Computed values

BeZn4Se4Te (Imm2) by r²SCAN -> effective mass of electrons 0.15 m_0
YHBrI (P6<sub>3</sub>mc, hexagonal) by r²SCAN+rVV10 -> effective mass of electrons 0.89 m_0